When a (10-10) slab of PtAgBi2 (P-3m1) (3.8 Å film) is calculated with DFT (PBEsol), the surface energy σ is 0.53 J/m2. We ran r2SCAN meta-GGA on the (100) surface of Pd3InSn (C2/m) (9.7 Å film) and found that its surface energy σ is 0.90 J/m2. When a (100) slab of YTiNbIr2 (I-4m2) (8.6 Å film) is calculated with r2SCAN meta-GGA, the surface energy σ is 2.03 J/m2. When a (001) slab of scheelite ScVO4 (7.9 Å film) is calculated with DFT (PBEsol), the surface energy σ is 0.63 J/m2. We ran HISS on a (001) slab of V4Pd5 (I4/mmm) (5.5 Å film) (remark: doubtful: it includes the strain energy of another functional's geometry) and found that its surface energy σ is 1.50 J/m2. When a (100) slab of CsSrBi (P4/nmm) (11.4 Å film) is calculated with SCAN+rVV10 (remark: doubtful: it includes the strain energy of another functional's geometry), the surface energy σ is 0.41 J/m2. When a (001) slab of ZrTa2C3 (I4/mmm) (6.8 Å film) is calculated with DFT (PBEsol), the surface energy σ is 1.88 J/m2. When a (001) slab of SrIr4In6 (I-42m) (10.0 Å film) is calculated with optB88-vdW (remark: doubtful: it includes the strain energy of another functional's geometry), the surface energy σ is 1.47 J/m2. We ran HSEsol on a (11-20) slab of RbMgSbBr6 (P312) (3.5 Å film) (remark: doubtful: it includes the strain energy of another functional's geometry) and found that its surface energy σ is 0.17 J/m2. We ran optB86b-vdW on a (100) slab of SrSnS2 (P2_1/m) (8.4 Å film) (remark: doubtful: it includes the strain energy of another functional's geometry) and found that its surface energy σ is 0.63 J/m2. When a (010) slab of PtPd5GeSi2 (Amm2) (22.3 Å film) is calculated with r²SCAN+SOC (remark: doubtful: it includes the strain energy of another functional's geometry), the surface energy σ is 1.51 J/m2. When a (111) slab of bcc Sr (13.5 Å film) is calculated with DFT (PBEsol), the surface energy σ is 0.48 J/m2. We ran r2SCAN meta-GGA on the (001) surface of SrMg2Rh (Cmcm) (4.0 Å film) and found that its surface energy σ is 0.78 J/m2. When a (101) slab of FeZn (P4/mmm) (10.5 Å film) is calculated with HSE06 hybrid DFT (remark: doubtful: it includes the strain energy of another functional's geometry), the surface energy σ is 1.47 J/m2. When a (110) slab of CaNiIn4 (Cmcm) (4.2 Å film) is calculated with HSE06 hybrid DFT (remark: doubtful: it includes the strain energy of another functional's geometry), the surface energy σ is 0.88 J/m2. When the (010) surface of Sc2WBiO8 (Cmmm) (10.3 Å film) is calculated with MACE-MPA-0 (machine-learned potential), the surface energy σ is 0.51 J/m2. We ran r²SCAN+D3(BJ)-ATM on the (11-20) surface of BaOsF6 (R-3) (7.5 Å film) (remark: doubtful: it includes the strain energy of another functional's geometry) and found that its surface energy σ is 0.32 J/m2. We ran HSE06 hybrid DFT on a (110) slab of La2AgP2O (C2/m) (12.1 Å film) and found that its surface energy σ is 1.05 J/m2. When a (001) slab of Sr5O4 (I4/m) (10.4 Å film) is calculated with DFT (PBEsol), the surface energy σ is 0.38 J/m2. When a (110) slab of In6Ga2Bi (C2/m) (8.5 Å film) is calculated with vdW-DF3-opt1 (remark: doubtful: it includes the strain energy of another functional's geometry), the surface energy σ is 0.48 J/m2. When the (110) surface of Ti5Rh4Pd (P4/mmm) (8.2 Å film) is calculated with DFT (PBEsol), the surface energy σ is 2.08 J/m2. We ran MEAM (force field) on a (11-20) slab of FeCoNi2 (P-3m1) (6.2 Å film) and found that its surface energy σ is 2.07 J/m2. When a (110) slab of Ti3RhPt2 (P4/mmm) (8.0 Å film) is calculated with PET-OMAD-S (machine-learned potential), the surface energy σ is 2.16 J/m2. We ran r²SCAN+SOC on a (100) slab of YRh2Zn4 (P4_2/mnm) (11.0 Å film) (remark: doubtful: it includes the strain energy of another functional's geometry) and found that its surface energy σ is 1.65 J/m2. We ran DFT (PBEsol) on a (010) slab of Pd2Ni3GeSi3 (Amm2) (10.7 Å film) and found that its surface energy σ is 1.70 J/m2. When a (010) slab of TaNbN (P2_1/m) (6.2 Å film) is calculated with DFT (PBEsol), the surface energy σ is 3.02 J/m2. We ran r2SCAN meta-GGA on a (001) slab of MnP-type FeAs (11.8 Å film) (remark: not the ground state; doubtful: it includes the strain energy of another functional's geometry) and found that its surface energy σ is 1.02 J/m2. We ran PET-OMat-S (machine-learned potential) on a (001) slab of Hf8Al (I4/mmm) (6.4 Å film) and found that its surface energy σ is 1.62 J/m2. We ran DFT-LDA on a (100) slab of ordered CdS0.8Se0.2 (I-4) (4.6 Å film) (remark: doubtful: it includes the strain energy of another functional's geometry) and found that its surface energy σ is 0.71 J/m2. We ran MACE-MPA-0 (machine-learned potential) on a (0001) slab of Mn3Fe (P6_3/mmc) (11.7 Å film) and found that its surface energy σ is 2.48 J/m2. When the (0001) surface of Ni2Se3 (R-3c) (7.8 Å film) is calculated with HSE06 hybrid DFT (remark: doubtful: it includes the strain energy of another functional's geometry), the surface energy σ is 0.10 J/m2. We ran PET-OMAD-S (machine-learned potential) on a (100) slab of Ca2Ag3In2 (C2/m) (15.3 Å film) and found that its surface energy σ is 0.64 J/m2.